Q: What does DFT-PBE give for a neutral vacant oxygen site (4-fold site) in monoclinic LiYO2 in P21/c, No. 14 (32-atom cell)?
A: The theoretical widest gap near the Fermi level is 2.565 eV and the theoretical gap between filled and empty levels is 1.351 eV.